thermal ALD of Ir on Ir(111) from Ir(C2H4)2Cp, then chd, doses: 10 Pa for 2 s then 100 Pa for 10 s, with 5 s purges, chd: 1,3-cyclohexadiene by a mean-field microkinetic model on rev-vdW-DF2 (worse than guessing on published processes) (remark: this model missed its lab check; the model has no sink for the precursor's carbon, so any that stays limits growth; no sign that the precursor is stable; the precursor may go on decomposing, so the real window may end far lower; the film may be impure) -> ALD process window, max. temperature (50–400 °C scanned) 200 °C
thermal atomic layer deposition of Rh on Rh(211) from Rh(CH₂CHCH₂)₃ and HCOOH, with Rh(CH₂CHCH₂)₃ dosed first, doses: 10 Pa for 2 s then 100 Pa for 10 s, with 5 s purges by a mean-field microkinetic model on rev-vdW-DF2 (worse than guessing on published processes) (remark: this model missed its lab check; every site acts as a step edge in the model; the precursor already loosens a ligand as it lands; the model has no sink for the precursor's carbon, so any that stays limits growth; no sign that the precursor is stable; rests on which adsorbates are assumed to crowd each other; the precursor may go on decomposing, so the real window may end far lower; the film may be impure) -> ALD process window, max. temperature (50–400 °C scanned) 400 °C
thermal ALD Ru on Ru(0001), pulse sequence RuF₅ → NH₃ → H₂, doses: 10 Pa for 2 s then 100 Pa for 10 s then 100 Pa for 10 s, with 5 s purges by a mean-field microkinetic model on rev-vdW-DF2 (worse than guessing on published processes) (remark: this model missed its lab check; by-products leave only because the model's crowding weakens their binding; the window has gaps) -> ALD process window, max. temperature (50–400 °C scanned) 400 °C